amorphous oxide with a metal composition of In:Ga:Zn = 1:3:2, In atom (bonded to 6 O at 2.09 to 2.47 Å), quenched, defect-free, sample ID 6 / LAK on r²SCAN geometries (remark: such values missed their lab check, which had only other elements; a learned potential made the glass) / quadrupole coupling C_Q of ¹¹⁵In 251 MHz
amorphous In-Zn oxide (In:Zn = 2:1), In atom (bonded to 6 O; to 5 O without the defect; 3.36 Å from the defect) at an O vacancy with one H 3.7 Å away (charge -1; as H on metal; the missing O was bonded to 1 In and 2 Zn; the metals nearest to the vacant site are Zn at 1.7 Å, In at 1.8 Å, Zn at 1.8 Å, Zn at 3.0 Å and In at 3.4 Å) / LAK on r²SCAN geometries (remark: such values missed their lab check, which had only other elements; a learned potential made the glass; it may ionize in a larger cell; metals trap two of the electrons, and in HSE06 such forms are almost never as stable as charge +1) / quadrupole coupling C_Q of ¹¹⁵In -168 MHz
amorphous oxide with a metal composition of In:Ga:Zn = 5:1:6, In atom (neighbours O at 2.11, 2.11, 2.12, 2.18 and 2.18 Å; nearest metal Zn at 3.02 Å; 2.19 Å from the defect) at an O vacancy (charge +2; the missing O was bonded to 2 In and 2 Zn; nearest metals Zn at 2.1 Å, In at 2.2 Å, In at 2.3 Å, Zn at 2.4 Å and Zn at 3.2 Å) / HSE06 on r²SCAN geometries (remark: such values missed their lab check, which had only other elements; a learned potential made the glass) / quadrupole coupling C_Q of ¹¹⁵In 255 MHz / field-gradient asymmetry η 0.66
amorphous oxide with a metal composition of In:Ga:Zn = 10:1:1, In atom (neighbours O at 2.08, 2.12, 2.14, 2.17 and 2.26 Å; nearest metal Zn at 2.92 Å; 2.4 Å from the defect) at an O vacancy (charge +2; the missing O was bonded to 4 In; nearest metals In at 2.1 Å, In at 2.4 Å, In at 2.4 Å, In at 2.7 Å and In at 3.6 Å) / r²SCAN (remark: such values missed their lab check, which had only other elements; a learned potential made the glass) / quadrupole coupling C_Q of ¹¹⁵In -241 MHz / field-gradient asymmetry η 0.28
amorphous In-Ga-O with In:Ga = 2:1, In atom (bonded to 6 O; 3.86 Å from the defect) at an O vacancy holding one H (charge -1; as H on metal; the missing O was bonded to 2 In and 2 Ga; nearest metals In at 1.9 Å, Ga at 1.9 Å, Ga at 2.1 Å, In at 2.6 Å and Ga at 3.5 Å) / LAK on r²SCAN geometries (remark: such values missed their lab check, which had only other elements; a learned potential made the glass; metals trap two of the electrons, and in HSE06 such forms are almost never as stable as charge +1) / quadrupole coupling C_Q of ¹¹⁵In 166 MHz
amorphous In-Ga-O with In:Ga = 3:1, In atom (bonded to 5 O; to 6 O without the defect; 2.58 Å from the defect) at interstitial H (charge +1; as a hydroxyl; nearest metals Ga at 2.2 Å, In at 2.6 Å, In at 2.6 Å, In at 2.7 Å and In at 2.7 Å) / LAK on r²SCAN geometries (remark: such values missed their lab check, which had only other elements; a learned potential made the glass) / quadrupole coupling C_Q of ¹¹⁵In 277 MHz
amorphous In-Zn-O with In:Zn = 5:1, In atom (bonded to 6 O; 2.76 Å from the defect) at interstitial H (charge -1; as a hydroxyl; nearest metals In at 2.4 Å, In at 2.7 Å, In at 2.8 Å, In at 2.8 Å and Zn at 3.2 Å) / r²SCAN (remark: such values missed their lab check, which had only other elements; a learned potential made the glass; it may ionize in a larger cell; metals trap two of the electrons, and in HSE06 such forms are almost never as stable as charge +1; includes a lasting rearrangement of the glass) / quadrupole coupling C_Q of ¹¹⁵In 282 MHz / field-gradient asymmetry η 0.78
amorphous In-Zn-O with In:Zn = 1:3, In atom (bonded to 5 O; 3.65 Å from the defect) at interstitial H (charge -1; as H on metal; nearest metals In at 1.8 Å, Zn at 2.5 Å, Zn at 2.6 Å, Zn at 2.7 Å and Zn at 3.2 Å) / LAK on r²SCAN geometries (remark: such values missed their lab check, which had only other elements; a learned potential made the glass; usually not the lowest form at this charge) / quadrupole coupling C_Q of ¹¹⁵In -131 MHz
amorphous In-Ga-Zn oxide (In:Ga:Zn = 2:1:2), In atom (bonded to 4 O at 2.04 to 2.10 Å), defect-free, quenched sample 5 / r²SCAN with semicore states (remark: such values missed their lab check, which had only other elements; a learned potential made the glass; the sign means little, as η is near 1) / quadrupole coupling C_Q of ¹¹⁵In -186 MHz
amorphous oxide with a metal composition of In:Ga:Zn = 3:1:2, In atom (bonded to 6 O; 2.75 Å from the defect) at an O vacancy holding two H (charge +2; as one H on metal and a hydroxyl; the missing O was bonded to 1 In and 2 Zn; nearest metals Zn at 1.9 Å, Zn at 2.0 Å, In at 2.1 Å, In at 3.3 Å and Ga at 3.4 Å) / HSE06 on r²SCAN geometries (remark: such values missed their lab check, which had only other elements; a learned potential made the glass) / quadrupole coupling C_Q of ¹¹⁵In 387 MHz
amorphous oxide with a metal composition of In:Ga:Zn = 3:1:1, In atom (bonded to 5 O at 2.06 to 2.26 Å), quenched, defect-free, sample ID 7 / LAK on r²SCAN geometries (remark: such values missed their lab check, which had only other elements; a learned potential made the glass; the sign means little, as η is near 1) / quadrupole coupling C_Q of ¹¹⁵In -119 MHz
amorphous oxide with a metal composition of In:Ga:Zn = 3:2:1, In atom (bonded to 5 O; 3.59 Å from the defect) at interstitial H (charge +1; as a hydroxyl; nearest metals Zn at 2.4 Å, Ga at 2.5 Å, Zn at 2.5 Å, In at 2.9 Å and In at 3.1 Å) / HSE06 on r²SCAN geometries (remark: such values missed their lab check, which had only other elements; a learned potential made the glass) / quadrupole coupling C_Q of ¹¹⁵In 300 MHz
amorphous In-Ga-O with In:Ga = 1:2, In atom (bonded to 5 O at 2.03 to 2.23 Å), quenched, defect-free, sample ID 7 / r²SCAN with semicore states (remark: such values missed their lab check, which had only other elements; a learned potential made the glass) / quadrupole coupling C_Q of ¹¹⁵In -305 MHz
amorphous oxide with a metal composition of In:Ga:Zn = 1:4:1, In atom (bonded to 6 O; 3.50 Å from the defect) at interstitial H (charge -1; as H on metal; nearest metals In at 1.7 Å, Ga at 2.6 Å, In at 2.7 Å, Ga at 2.8 Å and Zn at 2.8 Å) / LAK on r²SCAN geometries (remark: such values missed their lab check, which had only other elements; a learned potential made the glass; usually not the lowest form at this charge) / quadrupole coupling C_Q of ¹¹⁵In -173 MHz
amorphous In2O3, In atom (neighbours O at 2.10, 2.14, 2.18, 2.27, 2.32 and 2.39 Å; nearest metal In at 3.15 Å; 2.4 Å from the defect) at interstitial H (charge +1; as a hydroxyl; nearest metals In at 2.4 Å, In at 2.7 Å, In at 2.8 Å, In at 2.9 Å and In at 3.7 Å) / LAK on r²SCAN geometries (remark: such values missed their lab check, which had only other elements; a learned potential made the glass) / quadrupole coupling C_Q of ¹¹⁵In -211 MHz / field-gradient asymmetry η 0.41
amorphous oxide with a metal composition of In:Ga:Zn = 2:1:3, In atom (bonded to 6 O at 2.09 to 2.24 Å), quenched, defect-free, sample ID 4 / LAK on r²SCAN geometries (remark: such values missed their lab check, which had only other elements; a learned potential made the glass) / quadrupole coupling C_Q of ¹¹⁵In -150 MHz
amorphous In-Ga-Zn oxide (In:Ga:Zn = 1:2:1), In atom (bonded to 6 O at 2.11 to 2.27 Å), defect-free, quenched sample 7 / r²SCAN with semicore states (remark: such values missed their lab check, which had only other elements; a learned potential made the glass) / quadrupole coupling C_Q of ¹¹⁵In -136 MHz
amorphous oxide with a metal composition of In:Ga:Zn = 5:1:3, In atom (bonded to 6 O; to 5 O without the defect; 3.72 Å from the defect) at an O vacancy (charge +2; the missing O was bonded to 2 In and 2 Zn; nearest metals Zn at 2.4 Å, In at 2.6 Å, Zn at 2.6 Å, In at 2.7 Å and In at 3.3 Å) / r²SCAN (remark: such values missed their lab check, which had only other elements; a learned potential made the glass; includes a lasting rearrangement of the glass; the sign means little, as η is near 1) / quadrupole coupling C_Q of ¹¹⁵In 367 MHz / field-gradient asymmetry η 0.99
amorphous oxide with a metal composition of In:Ga:Zn = 2:3:1, In atom (bonded to 5 O and 1 H; to 6 O without the defect; 2.16 Å from the defect) at an O vacancy holding two H (charge +2; as one H on metal and a hydroxyl; the missing O was bonded to 1 In, 2 Ga and 1 Zn; nearest metals Ga at 1.8 Å, Ga at 2.3 Å, In at 2.4 Å, Zn at 2.8 Å and Ga at 3.4 Å) / LAK on r²SCAN geometries (remark: such values missed their lab check, which had only other elements; a learned potential made the glass) / quadrupole coupling C_Q of ¹¹⁵In 266 MHz
amorphous oxide with a metal composition of In:Ga:Zn = 2:1:1, In atom (bonded to 6 O at 2.05 to 2.53 Å), quenched, defect-free, sample ID 8 / LAK on r²SCAN geometries (remark: such values missed their lab check, which had only other elements; a learned potential made the glass) / quadrupole coupling C_Q of ¹¹⁵In 357 MHz
amorphous In-Ga-Zn oxide (In:Ga:Zn = 4:1:1), In atom (bonded to 4 O and 1 H; to 5 O without the defect; 1.87 Å from the defect) at an O vacancy holding one H (charge -1; as H on metal; the missing O was bonded to 2 In, 1 Ga and 1 Zn; nearest metals In at 1.7 Å, Ga at 1.8 Å, Zn at 2.3 Å, In at 2.5 Å and Zn at 3.8 Å) / r²SCAN (remark: such values missed their lab check, which had only other elements; a learned potential made the glass; metals trap two of the electrons, and in HSE06 such forms are almost never as stable as charge +1) / quadrupole coupling C_Q of ¹¹⁵In 300 MHz / field-gradient asymmetry η 0.55
amorphous In-Zn-O with In:Zn = 1:5, In atom (bonded to 5 O; 2.59 Å from the defect) at interstitial H (charge -1; as a hydroxyl; nearest metals Zn at 2.3 Å, Zn at 2.3 Å, Zn at 2.5 Å, Zn at 2.5 Å and In at 2.6 Å) / r²SCAN (remark: such values missed their lab check, which had only other elements; a learned potential made the glass; it may ionize in a larger cell; metals trap two of the electrons, and in HSE06 such forms are almost never as stable as charge +1) / quadrupole coupling C_Q of ¹¹⁵In -279 MHz / field-gradient asymmetry η 0.40
melt-quenched amorphous InGaZnO₄ (quench rate 3 K/ps), In atom (bonded to 6 O; 3.57 Å from the defect) at an O vacancy (charge +2; the missing O was bonded to 2 Ga and 2 Zn; nearest metals Ga at 2.1 Å, Zn at 2.2 Å, Zn at 2.3 Å, Ga at 2.4 Å and In at 3.4 Å) / LAK on r²SCAN geometries (remark: such values missed their lab check, which had only other elements; a learned potential made the glass; the sign means little, as η is near 1) / quadrupole coupling C_Q of ¹¹⁵In 257 MHz
amorphous In-Zn-O with In:Zn = 1:1, In atom (bonded to 5 O; 3.93 Å from the defect) at an O vacancy with one H 2.0 Å away (charge -1; as H on metal; the missing O was bonded to 1 In and 3 Zn; the metals nearest to the vacant site are In at 1.6 Å, Zn at 1.9 Å, Zn at 2.1 Å, Zn at 2.6 Å and Zn at 3.3 Å) / LAK on r²SCAN geometries (remark: such values missed their lab check, which had only other elements; a learned potential made the glass; it may ionize in a larger cell; metals trap two of the electrons, and in HSE06 such forms are almost never as stable as charge +1; the sign means little, as η is near 1) / quadrupole coupling C_Q of ¹¹⁵In -166 MHz